First-principles data

Within DD-PBE0 on HSE06 geometries, a Zr–S defect pair (ZrAl–SN) in wurtzite aluminum nitride (P6$_{3}$mc) (charge 0, spin 1, about C3v symmetry, nucleus: Zr with 4 N at 2.12 to 2.46 Å and 1 S at 2.43 Å, part of the defect and with the most spin) is found to have a Voronoi spin population of the atom of 1.039 electrons.
Within HSE06, a vanadium substitutional on Si next to a P substitutional on C in 4H-silicon carbide (4H polytype, charge 0, spin 1, on the quasi-cubic site of C and the quasi-cubic site of Si, about C3v symmetry, nucleus: V with 4 C at 1.99 to 2.47 Å and 1 P at 2.28 Å, part of the defect and with the most spin) is found to have a Voronoi spin population of the atom of 1.767 electrons, a s-projected spin magnetization within the atom's PAW sphere of 0.014 electrons, a N$_{p}$↑ − N$_{p}$↓ in the atom's PAW sphere of 0.008 electrons and a d-orbital spin population in the atom's PAW sphere of 1.691 electrons.